{"compound": "amorphous InGaZnO4 of low density (5.53 g/cm³)", "system": "O atom (bonded to 1 Ga and 3 Zn; 3.51 Å from the defect) at an O vacancy holding one H (charge -1; as H on metal; the missing O was bonded to 1 In, 1 Ga and 1 Zn; nearest metals Ga at 1.8 Å, Zn at 1.9 Å, In at 2.6 Å, Ga at 2.8 Å and Ga at 3.4 Å)", "method": "r²SCAN", "remark": "such values missed their lab check; a learned potential made the glass; metals trap two of the electrons, and in HSE06 such forms are almost never as stable as charge +1", "¹⁷O NMR quadrupolar coupling parameter C_Q [MHz]": -4.25, "η (EFG)": 0.23}